First-principles data

We ran DFT (PBEsol) on scheelite-type LuVO$_4$(101) surface (9.0 Å thin film) and found that its conduction band minimum below the vacuum level is 3.3 eV.
When Co$_3$AgCu$_2$(11$\bar{2}$0) surface (P3m1, trigonal) (7.7 Å thin film) is calculated with optPBE-vdW, the magnetization M is 0.8 μ_B/atom.
We ran rMS-RPBEl on LaNiBi (F$\bar{4}$3m, cubic) (remark: doubtful: it includes the strain energy of another functional's geometry) and found that its ΔH$_f$ is -0.7 eV/atom.
When a neutral Ir-site vacancy (VIr) (next to 8 Ir and 4 Rh) in Ir$_3$Rh$_2$ (I4/mmm, tetragonal) (simulation box of 25 atoms) is calculated with MS-B86bl, the electronic density of states near the Fermi level (within about 0.4 eV) is 1.070 states/eV per atom.
When AuNiBi$_2$(10$\bar{1}$0) surface (P$\bar{3}$m1, trigonal) (15.0 Å thin film) is calculated with SevenNet-l3i5 (machine-learned potential), the specific surface energy is 0.4 J/m^2.
We ran r2SCAN+D3(BJ)+SOC on neutral Cd on the Hg site (CdHg) in ordered Cd$_{0.5}$Hg$_{0.5}$S (I$\bar{4}$2d, tetragonal) (32-atom supercell, referenced to the pure elements) (remark: doubtful: it includes the strain energy of another functional's geometry) and found that its formation energy E$_f$ is -1.1 eV.
When the (110) surface of BaSrCdPBi (Cmc21) (13.3 Å film) is calculated with PBEsol+D3, the conduction band minimum below the vacuum level is 2.3 eV.
We ran HSE06+D3(BJ) on a Br atom occupying a Se lattice site (BrSe) in TaW$_3$S$_6$Se$_2$ (Pmm2, orthorhombic) (1/4 substitution) (remark: doubtful: it includes the strain energy of another functional's geometry) and found that its substitutional energy is -0.3 eV.
When a N atom occupying a C lattice site (NC) in Mo$_2$GaC (R3m, rhombohedral) (1/7 substitution) is calculated with DFT-LDA, the electronic density of states near the Fermi level (within about 0.4 eV) is 0.596 states/eV per atom.
We ran r2SCAN meta-GGA on HfRuGa (P$\bar{6}$2m, hexagonal) and found that its electronic density of states near the Fermi level (within about 0.2 eV) is 0.263 states/eV per atom.
We ran r2SCAN meta-GGA on the (11-20) surface of YNi2In (R-3m) (6.6 Å film) and found that its mean nearest-neighbour (NN) spacing is 2.591 Å, its vertical distance between the film's topmost and bottommost nuclei is 4.535 Å and its minimum distance between any two atoms is 2.497 Å.
When SrCo$_2$Sb$_2$(101) surface (I4/mmm, tetragonal) (8.0 Å thin film) is calculated with HISS, the work function is 5.2 eV.
We ran r2SCAN meta-GGA on In$_3$Ga$_3$P$_2$Sb$_3$As (P1, triclinic) and found that its mean atomic volume is 28 Å³ per atom.
We ran HISS+SOC on the (010) surface of MgLa2ZrO6 (P21/c) (8.6 Å film) and found that its computed bandgap energy is 5.3 eV.
We ran PBEsol+D3 on Sr2SiGeH12 (R-3m) (remark: doubtful: the cell and its end members may not have kept one structure) and found that its formation energy referenced to the R$\bar{3}$m phases of SrGeH$_6$ and SrSiH$_6$ is 1.246 meV atom⁻¹.
We ran r2SCAN meta-GGA on YbVO$_4$(100) surface (I4$_1$/amd, tetragonal) (10.5 Å thin film) (remark: doubtful) and found that its valence band maximum below the vacuum level is 7.5 eV.
We ran PET-OMat-S+D3(BJ) (machine-learned potential) on Al substituting for Sn in SnSi2As4 (P-42m) (1 in 4) and found that its substitutional energy is -0.4 eV.
When MgRu$_2$Al$_3$(110) surface (P4/mmm, tetragonal) (8.7 Å thin film) is calculated with HSE06 hybrid DFT, the computed bandgap energy is 0.0 eV.
When In$_3$SbTe$_2$(10$\bar{1}$0) surface (P$\bar{3}$m1, trigonal) (7.5 Å thin film) is calculated with DFT (PBEsol), the computed minimum direct band gap is 0.299 eV.
We ran r2SCAN meta-GGA on a La atom occupying an Yb lattice site (LaYb) in rocksalt YbAs (1/16 substitution) (remark: doubtful) and found that its electronic density of states near the Fermi level (within about 0.4 eV) is 4.885 states/eV per atom.
When a neutral Al-site vacancy (VAl) in Ruddlesden-Popper SrGd$_2$Al$_2$O$_7$ (48-atom supercell, referenced to the pure elements) is calculated with HSE06 hybrid DFT (remark: doubtful: it includes the strain energy of another functional's geometry), the formation energy E$_f$ is 14.3 eV.
When TaCo$_4$Al$_5$(110) surface (P4/mmm, tetragonal) (4.0 Å thin film) is calculated with r2SCAN meta-GGA, the specific surface energy is 2.4 J/m^2.
When CuSbTe (Pnma, orthorhombic) is calculated with HISS, the mean atomic volume is 28 Å³ per atom.
We ran HSE06 hybrid DFT on In7P2As3Sb2 (Cm) and found that its computed energy gap between occupied and unoccupied states is 0.000 eV.